Simulation summary

ZnTe (space group F-43m), vacancy of Zn next to interstitial H, in its lowest form at each charge | DD-r2SCAN (remark: not checked against measurements) | Ω_rel at q = 0: -5.4 Å3 | minimum dE_f/dε over defect orientations for biaxial tensile strain in the (001) plane, charge state 0: -8 meV/% | max. slope of formation energy vs. (001) biaxial tensile strain across orientational variants of the defect, charge 0: 27 meV/% | lowest slope of formation energy vs. tensile strain among defect orientations, uniaxial stress along [110], charge 0: -16 meV/% | strain derivative of the defect formation energy for uniaxial stress along [110] (tensile strain positive), charge state 0, maximum over defect orientations: 27 meV/%
rutile-type TiO2 incorporating 3 B on the Ti sublattice and 1 B in the interstices per 16 formula units, lowest arrangement found, stress-free, space group P1, the ideal rutile cell's axes a ≤ b, single domain at 0 K and fixed strain | DFT-LDA (remark: the same calculation in r2SCAN+rVV10 missed its lab check; the rutile cell can't hold a distortion that may lower it; the cell is polar, so this may be a frozen ferroelectric's response; undoped rutile TiO2 comes out much too soft) | mean static relative permittivity: 55.9 | static dielectric constant along a: 55.9 | static ε_r along b: 57.7 | static k value in the c direction: 53.9
the reaction Hf(MeCp)N* → HfN* + (MeCp)* on Hf/N-terminated HfN(100) | harmonic transition-state theory on rev-vdW-DF2 (remark: this method missed its lab check on barriers; DFT didn't follow the whole path) | log10 of the forward rate constant in s⁻¹ at 200 °C: 1.8 | log10 of the forward rate constant in s⁻¹ at 300 °C: 3.7 | log10 of the forward rate constant in s⁻¹ at 400 °C: 5.0 | log10 of the reverse rate constant in s⁻¹ at 300 °C, per site at unit coverages: 8.2
shorted FeCAP made of (001)-oriented Pca21 HfO2 and Mo(110) electrodes, 8 cation planes thick, bcc Mo strained to fit the film, abrupt single-domain model, polarization counted from cubic fluorite, with 1/2 O removed and 1/2 N added for each outermost cation at its top interface, polarized toward the top interface | RPBE on r2SCAN+rVV10 geometries (remark: not checked against measurements; includes any change in the interface's reconstruction) | energy change from the stoichiometric interface (relative to O2 and N2 at 0 K, uncorrected): 2.19 eV per O replaced
2D α-In2Se3-like GaInSe2Te with the bottom-to-top atomic sequence Se-Ga-Te-In-Se, relaxed from a polar start, fourfold metal below and sixfold above | r2SCAN+rVV10 (remark: not checked against measurements; rough, as the gap is nearly or fully closed; another form is lower than the polar one) | valence-band maximum (VBM) at Γ vs. vacuum above the slab: -5.624 eV | conduction band edge at a fraction 0.09 of the Γ→M path, referenced to the vacuum level above the slab: -5.633 eV
V_Ga + 3 H near the Al2SiO5/GaN(0001) interface, 3.5 Å into the GaN from interface 1, the Ga face, (0001), of GaN against Al2SiO5 | DFT (r2SCAN) (remark: one site in one model; the defect moves or rebonds away from this site; includes a wider rearrangement of the stack; not checked against measurements) | energy to remove 3 H atoms to the free-atom limit, Fermi level at the GaN midgap: 13.38 eV
α-alumina (space group R-3c, no. 167), pair made of a substitutional Ge impurity at the Al site and a substitutional Mg impurity at the Al site, charge +1, spin 1/2, about C1 symmetry, nucleus: O with 4 Al at 1.87 to 2.03 Å, 2.56 Å from the atom with the most spin | PBEsol on HSE06 geometries (remark: HSE06, which gave the structure, may spread the hole too far) | ¹⁷O A_iso: -7.10 MHz | electron–nuclear dipolar coupling constant T for ¹⁷O (A∥ = A_iso + 2T): -20.2 MHz | site spin magnetisation (Voronoi-cell integration): 0.126 electrons
Ge(111), with one H on each top Ge atom, etch step (*Ge)3GeBr + HCl(g) → (*Ge)2GeBrCl + *GeH (HCl breaking the Ge-Ge back bond), 1.25 nm² cell | HSE06-D3(BJ)//r2SCAN+rVV10 with a ωB97M-V cluster correction (remark: not checked against measurements) | reactant adsorption energy before reaction (negative means binding): -0.22 eV | reaction energy from the separated reactants to the product: 0.57 eV
amorphous phase of In-Ga-Zn-O with 2:3:1 cation stoichiometry, O atom (bonded to 1 In, 2 Ga and 1 Zn; 3.95 Å from the defect) at interstitial H (charge -1; as a hydroxyl; nearest metals In at 2.6 Å, Ga at 2.8 Å, In at 2.9 Å, Ga at 3.0 Å and In at 3.1 Å) | DFT (r2SCAN) (remark: such values missed their lab check; a learned potential made the glass; metals trap two of the electrons, and in HSE06 such forms are almost never as stable as charge +1; includes a lasting rearrangement of the glass) | C_Q (e²qQ/h) of ¹⁷O: -1.85 MHz | quadrupolar asymmetry parameter η_Q: 0.57
Si2N2O (space group Cmc21), O on N's site, net spin 0 μB at charge +1 and 1 μB at charge 0 | HISS (remark: one charge is never the lowest (negative U); this method missed its lab check) | (+/0) level relative to the valence band maximum: 5.23 eV | (+/0) level's depth below the conduction band minimum: 2.20 eV
amorphous InGaZnO4 (a-InGaZnO4), H atom (neighbours Zn at 1.62 Å (which has 3 O), In at 1.90 Å (5 O); nearest O at 2.70 and 2.80 Å) at interstitial H (charge -1; as H on metal; nearest metals Zn at 1.6 Å, In at 1.9 Å, Zn at 2.5 Å, Ga at 3.5 Å and Ga at 3.5 Å) | HSE06 on r2SCAN geometries (remark: such values missed their lab check, which had only other elements; a learned potential made the glass; usually not the lowest form at this charge) | C_Q(²H): 0.084 MHz | quadrupolar asymmetry parameter η_Q: 0.16
Mn in place of Ti paired with a vacancy of O at the 180° domain wall on (100) in tetragonal PbTiO3, with a and b clamped to SrTiO3, charge 0, defect at (0.5, 0.5, 0.5) and (0.5, 0.5, 0) of the non-polar parent's cell, one defect per 65 Å² of wall | r2SCAN+rVV10 (remark: not checked against measurements; the defect partly reverses its neighbours; the wall slides freely from some places) | trapping energy of the defect at the domain wall, positive if attractive: 0.043 eV